- gaseous WO2Br2⁺, doublet, cation of: dibromodioxotungsten: ωB97X-D3(BJ) distance from the W centre to the nearest ligand O atom 1.671 angstrom, longest centre–ligand distance r_max(W–O) 1.819 angstrom, centre-to-ligand W–Br distance 2.323 angstrom, Br–W–Br interatomic angle 113 deg, smallest Br–W–O bond angle 110 deg, largest bromine–tungsten–oxygen bond angle 111 deg
- gaseous WOCl4(OMe2)⁺, doublet, cation of: tetrachloro(dimethyl ether)oxotungsten: ωB97X-D3(BJ) distance from the W centre to the nearest ligand O atom 1.657 angstrom, longest centre–ligand distance r_max(W–O) 2.314 angstrom, distance from the W centre to the nearest ligand Cl atom 2.217 angstrom, longest centre–ligand distance r_max(W–Cl) 2.413 angstrom, smallest Cl–W–Cl bond angle 63 deg, max. bond angle Cl-W-Cl 154 deg
- gaseous WO2(OH)⁺, singlet, cation of: hydroxodioxotungsten: ωB97X-D3(BJ) distance from the W centre to the nearest ligand O atom 1.671 angstrom, longest centre–ligand distance r_max(W–O) 1.814 angstrom, smallest O–W–O bond angle 104 deg, max. bond angle O-W-O 108 deg
- gaseous WO(OMe)⁺, triplet, cation of: methoxooxotungsten: ωB97X-D3(BJ) (remark: a ground state's spin is unsure) distance from the W centre to the nearest ligand O atom 1.658 angstrom, longest centre–ligand distance r_max(W–O) 1.794 angstrom, O–W–O interatomic angle 115 deg